{"compound": "elpasolite F₆FeNaRb₂", "system": "point defect Ba_Rb, site fraction 1/8", "method": "PBE+U", "net spin magnetization integrated over the cell [Bohr magnetons]": 19, "largest atomic spin magnetic moment [Bohr magnetons]": 4.144}
{"compound": "spinel Se₄Y₂Zn", "system": "point defect Zr_Y, with 12.5% zirconium", "method": "DFT-PBEsol", "remark": "doubtful", "net spin magnetization integrated over the cell [Bohr magnetons]": 0.208, "largest atomic spin magnetic moment [Bohr magnetons]": 0.048}
{"compound": "Na2SeO3", "space_group": "P321", "system": "neutral Se vacancy, 36-atom cell", "method": "DFT-PBEsol", "net spin magnetization integrated over the cell [Bohr magnetons]": 2, "largest atomic spin magnetic moment [Bohr magnetons]": 0.546}
{"compound": "CuPt-ordered GaP₀.₅As₀.₅", "space_group": "R3m", "system": "neutral point defect Va_Ga (next to 1 As and 3 P), 28-site supercell", "method": "DFT-PBE", "remark": "doubtful: the moment doesn't fit the electron count, so bands are partly filled on this k-mesh", "net spin magnetization integrated over the cell [Bohr magnetons]": 0.698, "largest atomic spin magnetic moment [Bohr magnetons]": 0.058}